DFT results

crystal  space group  case  functional  remark  density of states within about 0.4 eV of the Fermi energy [states/eV per atom]
NiCu10Al3  No. 156  at 4 GPa  DFT-LDA  doubtful  0.401
TaSeS  R3m  R3m order with 15% unlike pairs  rev-vdW-DF2  -  0.654
WTa2Al8  No. 12  -1% uniaxial strain along [001]  OFR2  -  0.382
ZrNbFe2P2  No. 31  +1.5% shear strain between [001] and [010]  DFT (PBEsol)  doubtful: the average over energy may be far from the value at the Fermi level itself, and can even change the other way  0.647